Calculated properties

When moissanite-6H (carborundum) (under biaxial strain of +4.5% in the (0001) plane) is calculated with DFT (PBEsol), the hole effective mass (harmonic mean over directions) is 0.514 m0, the E(ε) − E(0) is 70.15 meV atom⁻¹ and the mean biaxial stress (tension positive) is 22.13 GPa. When unstrained SiC (6H, P63mc) is measured, the hole mass is 1 m_e.
We ran HSE06@PBE on Li2NbBiO6 (R-3) and found that its calculated smallest valence-to-conduction band gap at the same k-point is 3.305 eV.
When YRu2 (P63/mmc) is calculated with DFT (PBEsol), the ΔH_f is -0.3 eV/atom.
When Zr2Nb3C2N3 (R3m) is calculated with PET-OMat-S (machine-learned potential), the B_0 is 254 GPa.
We ran r2SCAN meta-GGA on HfSnS3O (Cm) and found that its hole effective mass (harmonic mean over directions) is 1.013 m0.
When ordered Sc0.5Al0.5N (P4/mmm) is calculated with DFT (PBEsol), the calculated smallest valence-to-conduction band gap at the same k-point is 0.574 eV.
We ran GFN1-xTB (tight binding) on Ge3Si (C2/m) (-3% biaxial strain in the (001) plane, other dimensions held) (remark: without LO-TO splitting) and found that its top zone-centre optical mode is 479 cm^-1.
When CuAu-ordered In0.5Ga0.5P is calculated with RPBE, the calculated smallest valence-to-conduction band gap at the same k-point is 1.106 eV. Measurements on In0.5Ga0.5P (alloy, F-43m) find a band gap of 1.9 eV (298 K, direct, random alloy (disordered Ga/In)).
We ran HSE06@PBE on ordered GaP0.875Sb0.125 (Cm) and found that its calculated E_gap is 0.9 eV.
When Pb2HfTiO6 (P4/mmm) is calculated with WC (remark: doubtful: it includes the strain energy of another functional's geometry), the ΔH_f is -2.4 eV/atom.
When HfO2 (P42/nmc) is calculated with DFT (PBEsol), the ρ_calc is 10.80 g/cm^3, the mean nearest-neighbor separation is 2.057 angstrom, the length of lattice vector a is 3.552 angstrom, the unit-cell edge length c is 5.131 angstrom and the average Hf-site bond length (4 nearest neighbors) is 2.057 angstrom. Measurements on HfO2 (phase not stated) find a density of 10.2 g/cm³.
When ZrTaSnSe6 (P3m1) (+1% uniaxial deformation along [11-20]) is calculated with LAK, the average DOS within approximately ±0.2 eV of the Fermi level is 0.294 states/eV per atom.